rev-vdW-DF2 predicts that the band of the Si-O stretch of OH bonded to Mg and Si (one mode per cell) at the reacting site after the step Mg-O-H* + Hf(NMe2)4 → Mg-O-Hf(NMe2)3* + HNMe2 (earlier: MgCp2 binds at O-H and loses Cp as CpH, then H2O replaces the grafted group's Cp with OH, releasing CpH) on α-cristobalite SiO2(101) with 4.9 single silanols per nm² (1.6 nm² cell) (remark: such values missed their lab check in r2SCAN+rVV10; the product may have lower forms) has a harmonic normal-mode frequency of 819 1/cm.